DFT results

AgCu3Nb8 (I4mm) by PBEsol → heat of formation 0.08 eV atom⁻¹